DFT results

Crystal	Case	Method	Remark	E<sub>bind</sub> (Fermi level at the host's own trapped hole's level, positive means attraction) [eV]	E<sub>bind</sub> (E<sub>F</sub> = E<sub>v</sub> + E<sub>g</sub>/2, positive means attraction) [eV]	E<sub>bind</sub> (Fermi level at the host's own trapped electron's level, positive means attraction) [eV]	E<sub>bind</sub> (neutral defects, positive means attraction) [eV]
rutile TiO<sub>2</sub>	hydrogen interstitial paired with a hydrogen interstitial	HSE06	sensitive to the host's soft mode	0.01	0.01	0.03	0.03